compound & space group & case & functional & result \\
\hline
SnSi$_2$Ge$_3$ & #156 & (11-20)-oriented surface, film thickness: 8.2 Å, termination: H & DFT-PBEsol & valence band maximum below the vacuum level 4.25 eV \\
GaB$_5$Sb$_6$ & #8 & - & MACE-MPA-0 (machine-learned potential) & cell volume per atom 20.2 Å3/atom \\